SnHf3O8 in P2, promethium substitutional on hafnium, on the 1c site with fractional coordinates (0.5, 0.5, 0)
functional: r2SCAN with HSE06 band edges
lattice relaxation energy for electron capture by the 0 charge state: 1.19 eV

orthorhombic TiLa2O5, nitrogen substitutional on oxygen, on the 4c site with fractional coordinates (0.26, 0.25, 0.38)
functional: r2SCAN with HSE06 band edges
lattice relaxation energy for electron capture by the 0 charge state: 1.34 eV